Calculated properties

compound & case & method & remark & adiabatic ionization energy [eV] & vertical electron affinity [eV] & adiabatic electron affinity [eV] \\
\hline
gaseous ScCl & name: scandium monochloride & r2SCAN-D4//ωB97X-D3(BJ) & not checked against measurements; a ground state's spin is unsure & 6.50 & 0.94 & 1.02 \\